DFT results

formula, space group, case, functional, remark, result
trigonal ordered Mg0.25Cd0.75S0.25Te0.75, P3m1, "(11-20) surface, t_film = 6.7 Å", DFT (PBEsol), -, ionization potential 5.5 eV
hexagonal YHg3, P63/mmc, "Au incorporated on the Hg sublattice (Au_Hg), site fraction 1/18", DFT (PBEsol), -, substitution energy -0.2 eV
PtPd3Te4Se4, Cm, -, PET-MAD-S 1.6 (machine-learned potential), doubtful: it includes the strain energy of another functional's geometry, formation energy -0.4 eV per atom
MgSO4, I41/amd, "(110) surface, 11.6 Å film", TASK, -, calculated band gap 8.1 eV